At the r²SCAN level, Fe6NiIr in #123 shows a wavelength of the reflectance dip of 440 nm and a reflectivity at the bottom of the spectral dip of 50 %. According to r²SCAN, Zr4Ru3Rh in #47 has a wavelength of the reflectance dip of 540 nm and a reflectivity at the bottom of the spectral dip of 46 %. According to r²SCAN, Mg3AgAu12 in P4/mmm has a wavelength of the reflectance dip of 460 nm and a reflectivity at the bottom of the spectral dip of 50 %. According to r²SCAN, Sc2Pt4Al3 in #64 has a wavelength of the reflectance dip of 430 nm and a reflectivity at the bottom of the spectral dip of 41 %. At the r²SCAN level, ScZnAl2 in P4/mmm shows a wavelength of the reflectance dip of 700 nm and a reflectivity at the bottom of the spectral dip of 51 %. At the r²SCAN level, MgZr12Al3 in P4/mmm shows a wavelength of the reflectance dip of 410 nm and a reflectivity at the bottom of the spectral dip of 53 %. At the r²SCAN level, CaY2Ir2 in #127 shows a wavelength of the reflectance dip of 520 nm and a reflectivity at the bottom of the spectral dip of 46 %. At the r²SCAN level, BaCa2LaCu in P4/mmm shows a wavelength of the reflectance dip of 420 nm and a reflectivity at the bottom of the spectral dip of 48 %.